Crystal & System & Functional & Remark & Shortest adsorbate–surface Ru–Zr distance [Å] \\
\hline
bis(cyclopentadienyl)ruthenium(II) adsorbed on a bare ZrN(100) slab & not dissociated, surface concentration 0.73E14 cm-2 & rev-vdW-DF2 & partly dissociated, with a bond stretched by over 18% & 2.81 \\